Simulation summary

Q: What does r²SCAN+rVV10 give for mercury(II) bromide iodide (Cc)?
A: The volume is 36.4 Å³ per atom.

Q: What does DFT-r2SCAN give for ScCoP (Pnma)?
A: The density is 5.46 g/cm³, the energy above competing phases is -21 meV/atom, the cohesive energy is 5.20 eV/atom and the states at Fermi level is 0.30 per eV per atom.

Task: estimate the DFT-r2SCAN result for Na2TlBi (Fm-3m) (remark: without LO-TO splitting).
Answer: highest zone-center phonon 153 cm⁻¹

Q: What does r²SCAN+rVV10, from the optical spectrum give for NiAs-type vanadium phosphide?
A: The plasma energy of the free electrons is 2.59 eV.